Crystal  Symmetry  System  Method  Remark  Result  experimental value
molybdenum germanide MoGe  P6/mmm  -  PBE  -  theoretical bandgap 0.00 eV  -
TiNb2N3  P21/m  -  r2SCAN+D3(BJ)  -  density of electronic states g(E) within roughly 0.4 eV on either side of the Fermi level 0.369 states/eV per atom  -
In$_{2}$Ga$_{2}$Te$_{3}$S  R3m  -  PBE+D3(BJ)  -  mean atomic volume 30.1 Å³ per atom  -
lanthanum nickel germanide LaNi$_{2}$Ge$_{2}$  I4/mmm  -  r2SCAN  -  density of electronic states g(E) within roughly 0.2 eV on either side of the Fermi level 0.724 states/eV per atom  -
hafnium zirconium vanadium selenide HfZr$_{2}$VSe$_{8}$  C2/m  two-dimensional crystal, 2-layer slab  PBE+D3(BJ)  doubtful  cleavage energy 0.50 J m⁻²  -
MoReS$_{2}$Se$_{2}$  Cm  -  PBE+D3(BJ)  -  density of electronic states g(E) within roughly 0.2 eV on either side of the Fermi level 0.430 states/eV per atom  -
beryllium zinc selenide BeZnSe$_{2}$  P3m1  Br$_{\mathrm{Se}}$ center (next to 3 Be and 1 Zn), 1 of 18 replaced  PBE  doubtful  cell spin magnetic moment 0.201 μ_B; largest single-site spin moment (m$_{max}$) 0.009 μ_B  -
LuNi$_{4}$Sn intermetallic  F$\bar{4}$3m  V$_{\mathrm{Lu}}^{×}$ center, 24 atoms per supercell  PBE  -  density of electronic states g(E) within roughly 0.4 eV on either side of the Fermi level 0.905 states/eV per atom  -
(110)-oriented zinc-blende mercuric telluride surface  -  7.1-Å-thick slab  PBE  -  specific surface energy 0.13 J m⁻²  -
ScAg2Al  Fm-3m  -  MACE-MPA-0 (machine-learned potential)  -  formation energy -0.33 eV/atom  -
Ga$_{2}$BAl$_{3}$N$_{6}$  P31m  -  PBE  -  average electron effective mass 0.29 m_0  -
TaNbN  P31m  -  r2SCAN  -  density of electronic states g(E) within roughly 0.4 eV on either side of the Fermi level 0.375 states/eV per atom  -
NaLi3Cl4  Pm-3m  -  rev-vdW-DF2  -  mean atomic volume 18.5 Å³ per atom  -
Sc3InN4  C2/m  Sn substituting for In, 1 in 6  PBE  -  theoretical largest E$_{g}$ near the Fermi energy 0.829 eV; theoretical E$_{LUMO}$ − E$_{HOMO}$ 0.000 eV  -
ZnTe (zinc telluride)  -  (110) surface plane, 17.5-Å-thick slab  HSE06@PBE  -  theoretical direct gap E$_{g}$,dir 2.198 eV  bulk ZnTe (sphalerite, F-43m): band gap 2.25 eV (at Γ)
tantalum vanadium carbide Ta$_{2}$VC$_{3}$  Immm  (010) surface plane, 4.4-Å-thick slab  PBE  doubtful  density of electronic states g(E) within roughly 0.2 eV on either side of the Fermi level 0.412 states/eV per atom  -